DFT results

At the PET-MAD-S 1.6 (machine-learned potential) level, Sr<sub>2</sub>CaAs<sub>2</sub> (#164) shows an isotropic shear modulus μ (Hill approximation) of 16.43 GPa, a Young's modulus (Voigt–Reuss–Hill average) of 42.71 GPa, a C<sub>11</sub> of 66.58 GPa, a C<sub>12</sub> of 34.40 GPa, a C<sub>13</sub> of 29.08 GPa and a C<sub>33</sub> of 32.51 GPa.